Computed values

| Crystal | Space group | System | Theory | Remark | Result |
|---|---|---|---|---|---|
| TaPt2 | Pnma | (001) face, thickness t = 8.5 Å | r2SCAN+D3(BJ) | - | average DOS within approximately ±0.2 eV of the Fermi level 0.462 states/eV per atom |
| InBSb2 | P3m1 | (11-20) surface, 6.1 Å film | DFT (PBEsol) | - | average DOS within approximately ±0.2 eV of the Fermi level 0.195 states/eV per atom |
| LaY2RhPd2Sn3 | Amm2 | (010) face, thickness t = 12.9 Å | GAM | - | average DOS within approximately ±0.2 eV of the Fermi level 0.588 states/eV per atom |
| SrPtCuAl5 | Imm2 | (010) face, thickness t = 18.2 Å | DFT (PBEsol) | - | average DOS within approximately ±0.2 eV of the Fermi level 0.310 states/eV per atom |
| HfAuZn4 | P6/mmm | - | r2SCAN meta-GGA | - | average DOS within approximately ±0.2 eV of the Fermi level 0.341 states/eV per atom |
| Sc2HfIr2 | P-3m1 | - | DFT (PBEsol) | - | average DOS within approximately ±0.2 eV of the Fermi level 0.585 states/eV per atom; arithmetic mean of the Voigt and Reuss shear moduli 56.38 GPa; Young's modulus E in the Hill approximation 149.8 GPa; second-order elastic constant C11 227.2 GPa; second-order elastic constant C12 110.0 GPa; second-order elastic constant C13 114.2 GPa |
| CoPt2Ni | P4/mmm | - | DFT (PBEsol) | - | average DOS within approximately ±0.2 eV of the Fermi level 1.179 states/eV per atom; mean magnitude of the group velocity on the Fermi surface 3.406 10⁵ m/s; spin polarisation of the electronic states near the Fermi level -43.91 %; largest atomic spin magnetic moment 1.874 μ_B |
| Ca2Ag | I4/mmm | (100) surface, 3.7 Å film | HSE06 hybrid DFT | doubtful | average DOS within approximately ±0.2 eV of the Fermi level 0.493 states/eV per atom |
| Fe3Pt4Ni2 | C2/m | (100) face, thickness t = 7.8 Å | HSE06 hybrid DFT | - | average DOS within approximately ±0.2 eV of the Fermi level 0.276 states/eV per atom; largest atomic spin magnetic moment 3.540 μ_B |
| MnFeCoPd | P4mm | (110) surface, 5.8 Å film | DFT (PBEsol) | - | average DOS within approximately ±0.2 eV of the Fermi level 0.832 states/eV per atom; spin polarisation of the electronic states near the Fermi level -30.33 %; largest atomic spin magnetic moment 3.892 μ_B |
| Fe8Sn | I4/mmm | (101) face, thickness t = 12.9 Å | DFT (PBEsol) | - | average DOS within approximately ±0.2 eV of the Fermi level 1.050 states/eV per atom; spin polarisation of the electronic states near the Fermi level -20.12 %; largest atomic spin magnetic moment 2.722 μ_B |
| Nb2Si | I4/mcm | (101) face, thickness t = 3.9 Å | HSE12s | - | average DOS within approximately ±0.2 eV of the Fermi level 0.678 states/eV per atom |
| BaRhCu2 | R3m | - | DFT (PBEsol) | - | average DOS within approximately ±0.2 eV of the Fermi level 0.501 states/eV per atom; mean magnitude of the group velocity on the Fermi surface 5.053 10⁵ m/s; arithmetic mean of the Voigt and Reuss shear moduli 25.11 GPa; Young's modulus E in the Hill approximation 67.16 GPa; second-order elastic constant C11 160.1 GPa; second-order elastic constant C12 62.39 GPa |
| GdOs2Si2 | I4/mmm | - | DFT (PBEsol) | - | average DOS within approximately ±0.2 eV of the Fermi level 0.605 states/eV per atom; spin polarisation of the electronic states near the Fermi level -11.94 %; largest atomic spin magnetic moment 7.006 μ_B |
| CaMg4La5 | P4/mmm | (110) face, thickness t = 5.6 Å | HISS | - | average DOS within approximately ±0.2 eV of the Fermi level 0.881 states/eV per atom |
| NbMn2S6 | C2/m | sheet, 1 layer | rVV10 | - | average DOS within approximately ±0.2 eV of the Fermi level 0.406 states/eV per atom; spin polarisation of the electronic states near the Fermi level -75.19 %; largest atomic spin magnetic moment 2.567 μ_B |
| W3MoCr2 | P4/mmm | (101) surface, 11.6 Å film | vdW-DF2 | - | average DOS within approximately ±0.2 eV of the Fermi level 0.940 states/eV per atom |
| WSi2C3 | - | (010) film, about 14 Å thick (on the ordered crystal's own axes), with Ge for the outermost C | r2SCAN meta-GGA | - | average DOS within approximately ±0.2 eV of the Fermi level 0.292 states/eV per atom |
| Pt4NiCu4 | I4/mmm | (001) face, thickness t = 3.7 Å | HSE06 hybrid DFT | - | average DOS within approximately ±0.2 eV of the Fermi level 0.438 states/eV per atom; spin polarisation of the electronic states near the Fermi level -3.93 %; largest atomic spin magnetic moment 0.989 μ_B |
| Zr4PtAg | P4/mmm | - | MS-PBEl | - | average DOS within approximately ±0.2 eV of the Fermi level 0.533 states/eV per atom |
| HfRh3Ge2 | P63/mmc | (10-10) surface, 3.7 Å film | mTASK | - | average DOS within approximately ±0.2 eV of the Fermi level 0.660 states/eV per atom |
| NiAu6Cu5 | Immm | (001) surface, 17.9 Å film | DFT-LDA | - | average DOS within approximately ±0.2 eV of the Fermi level 0.339 states/eV per atom |
| IrCo2Pt | R-3m | - | SOGGA | - | average DOS within approximately ±0.2 eV of the Fermi level 1.434 states/eV per atom; mean magnitude of the group velocity on the Fermi surface 3.014 10⁵ m/s; spin polarisation of the electronic states near the Fermi level -21.81 %; largest atomic spin magnetic moment 1.796 μ_B |
| ZrTiSi | P4/nmm | (100) face, thickness t = 9.4 Å | DFT-LDA | - | average DOS within approximately ±0.2 eV of the Fermi level 1.207 states/eV per atom |